Calculated properties

- Li3Zn2SbO6 (C2/m): r2SCAN shallow-donor binding energy in the hydrogenic effective-mass approximation 24.7 meV, donor Bohr radius 15.5 Å, static permittivity εs in the screened Coulomb potential of a point charge 18.6
- KHg2InS4 (I222): r2SCAN shallow-donor binding energy in the hydrogenic effective-mass approximation 74.1 meV, donor Bohr radius 11.6 Å, static permittivity εs in the screened Coulomb potential of a point charge 8.6
- cadmium telluride (CdTe) (P6422): r2SCAN+rVV10 shallow-donor binding energy in the hydrogenic effective-mass approximation 3.2 meV, donor Bohr radius 125.4 Å, static permittivity εs in the screened Coulomb potential of a point charge 17.8
- MgBaSe2 (Pnma): r2SCAN shallow-donor binding energy in the hydrogenic effective-mass approximation 78.02 meV, donor Bohr radius 8.6 Å, static permittivity εs in the screened Coulomb potential of a point charge 11.2
- TiZn2GeN4 (I-4): r2SCAN shallow-donor binding energy in the hydrogenic effective-mass approximation 106.5 meV, donor Bohr radius 5.4 Å, static permittivity εs in the screened Coulomb potential of a point charge 12.4
- MgHg4SeS4 (P21): r2SCAN+rVV10 shallow-donor binding energy in the hydrogenic effective-mass approximation 4.3 meV, donor Bohr radius 105.0 Å, static permittivity εs in the screened Coulomb potential of a point charge 16.0
- Ca4Ga7AlO16 (Pm): r2SCAN shallow-donor binding energy in the hydrogenic effective-mass approximation 30.77 meV, donor Bohr radius 16.7 Å, static permittivity εs in the screened Coulomb potential of a point charge 13.9
- AlCd2AgS4 (I-42m): r2SCAN shallow-donor binding energy in the hydrogenic effective-mass approximation 42.5 meV, donor Bohr radius 19.9 Å, static permittivity εs in the screened Coulomb potential of a point charge 8.5
- Mg3YCa3LiS8 (R-3m): PBEsol shallow-donor binding energy in the hydrogenic effective-mass approximation 40.9 meV, donor Bohr radius 12.0 Å, static permittivity εs in the screened Coulomb potential of a point charge 14.5
- ZnSrLiNaAs2 (P3m1): r2SCAN+rVV10 shallow-donor binding energy in the hydrogenic effective-mass approximation 2.7 meV, donor Bohr radius 142.9 Å, static permittivity εs in the screened Coulomb potential of a point charge 18.5
- Ga2MgTe4 (I-4): r2SCAN+rVV10 shallow-donor binding energy in the hydrogenic effective-mass approximation 54.1 meV, donor Bohr radius 13.0 Å, static permittivity εs in the screened Coulomb potential of a point charge 10.3
- AcZrO2N (Pc): r2SCAN shallow-donor binding energy in the hydrogenic effective-mass approximation 5.2 meV, donor Bohr radius 25.4 Å, static permittivity εs in the screened Coulomb potential of a point charge 55.2
- Bi3SrBaK3S8 (R-3m): r2SCAN+rVV10 shallow-donor binding energy in the hydrogenic effective-mass approximation 3.4 meV, donor Bohr radius 41.1 Å, static permittivity εs in the screened Coulomb potential of a point charge 57.3
- ordered Hg0.125Cd0.875Te (F-43m): r2SCAN+rVV10 shallow-donor binding energy in the hydrogenic effective-mass approximation 7.7 meV, donor Bohr radius 79.8 Å, static permittivity εs in the screened Coulomb potential of a point charge 11.7
- BeZnHg3Se5 (P1): r2SCAN+rVV10 shallow-donor binding energy in the hydrogenic effective-mass approximation 3.1 meV, donor Bohr radius 134.0 Å, static permittivity εs in the screened Coulomb potential of a point charge 17.1
- cubic aluminum arsenide: r2SCAN+rVV10 shallow-donor binding energy in the hydrogenic effective-mass approximation 47.4 meV, donor Bohr radius 14.7 Å, static permittivity εs in the screened Coulomb potential of a point charge 10.2
- Nb3Ra2CsO10 (P4/mmm): r2SCAN shallow-donor binding energy in the hydrogenic effective-mass approximation 1.96 meV, donor Bohr radius 32.2 Å, static permittivity εs in the screened Coulomb potential of a point charge 142.5
- ordered Mg0.5Hg0.5Se (Pmn21): r2SCAN+rVV10 shallow-donor binding energy in the hydrogenic effective-mass approximation 11.6 meV, donor Bohr radius 49.5 Å, static permittivity εs in the screened Coulomb potential of a point charge 12.6
- spinel CdAl2S4 (Fd-3m): r2SCAN shallow-donor binding energy in the hydrogenic effective-mass approximation 63.8 meV, donor Bohr radius 10.6 Å, static permittivity εs in the screened Coulomb potential of a point charge 10.7
- ZnMg3Na4H12 (P-1): r2SCAN shallow-donor binding energy in the hydrogenic effective-mass approximation 36.51 meV, donor Bohr radius 13.9 Å, static permittivity εs in the screened Coulomb potential of a point charge 14.1
- In2MgSeS3 (P41): r2SCAN+rVV10 shallow-donor binding energy in the hydrogenic effective-mass approximation 13.0 meV, donor Bohr radius 42.6 Å, static permittivity εs in the screened Coulomb potential of a point charge 12.9
- AlLiC (P4/nmm): r2SCAN shallow-donor binding energy in the hydrogenic effective-mass approximation 43.5 meV, donor Bohr radius 13.1 Å, static permittivity εs in the screened Coulomb potential of a point charge 12.2
- HgIn2GaSnP5 (P21): r2SCAN+rVV10 shallow-donor binding energy in the hydrogenic effective-mass approximation 5.5 meV, donor Bohr radius 96.5 Å, static permittivity εs in the screened Coulomb potential of a point charge 13.5
- HfY2S5 (Pnma): r2SCAN shallow-donor binding energy in the hydrogenic effective-mass approximation 36.9 meV, donor Bohr radius 10.9 Å, static permittivity εs in the screened Coulomb potential of a point charge 17.8
- LiBeGa4As5 (I-4): r2SCAN shallow-donor binding energy in the hydrogenic effective-mass approximation 6.6 meV, donor Bohr radius 81.1 Å, static permittivity εs in the screened Coulomb potential of a point charge 13.5
- BiKSe2 (Fd-3m): r2SCAN+rVV10 shallow-donor binding energy in the hydrogenic effective-mass approximation 1.3 meV, donor Bohr radius 57.7 Å, static permittivity εs in the screened Coulomb potential of a point charge 87.1
- In3AsSe3 (Cm): r2SCAN+rVV10 shallow-donor binding energy in the hydrogenic effective-mass approximation 8.8 meV, donor Bohr radius 64.0 Å, static permittivity εs in the screened Coulomb potential of a point charge 12.9
- InNaSe2 (R-3m): r2SCAN+rVV10 shallow-donor binding energy in the hydrogenic effective-mass approximation 28.21 meV, donor Bohr radius 17.1 Å, static permittivity εs in the screened Coulomb potential of a point charge 14.9
- ZnMgCaP2 (P2/m): r2SCAN shallow-donor binding energy in the hydrogenic effective-mass approximation 22.5 meV, donor Bohr radius 19.5 Å, static permittivity εs in the screened Coulomb potential of a point charge 15.7
- GaBiSe3 (Ama2): r2SCAN+rVV10 shallow-donor binding energy in the hydrogenic effective-mass approximation 14.8 meV, donor Bohr radius 30.9 Å, static permittivity εs in the screened Coulomb potential of a point charge 15.7
- Hg3Zn2Be5Te10 (I-42d): r2SCAN shallow-donor binding energy in the hydrogenic effective-mass approximation 49.5 meV, donor Bohr radius 11.5 Å, static permittivity εs in the screened Coulomb potential of a point charge 12.3
- yttrium(III) selenide (Y2Se3) (Immm): r2SCAN+rVV10 shallow-donor binding energy in the hydrogenic effective-mass approximation 40.8 meV, donor Bohr radius 12.0 Å, static permittivity εs in the screened Coulomb potential of a point charge 14.4